DFT results

| Compound | System | Functional | Remark | Average F adsorption energy referenced to gaseous HF less half a H2 molecule, negative if exothermic [eV] |
|---|---|---|---|---|
| layer of F adatoms on Si-terminated NiSi2(111) | fluorine coverage 9.8 nm⁻² | BEEF-vdW on rescaled rev-vdW-DF2 geometries | the same calculation in rev-vdW-DF2 missed its lab check on pure metals; metastable, as a structure with another adatom moved lies lower | -1.17 |
| atomic F overlayer on Cu(100) | fluorine coverage 5.1 nm⁻² | RPBE on rescaled rev-vdW-DF2 geometries | the same calculation in rev-vdW-DF2 missed its lab check on pure metals | -0.11 |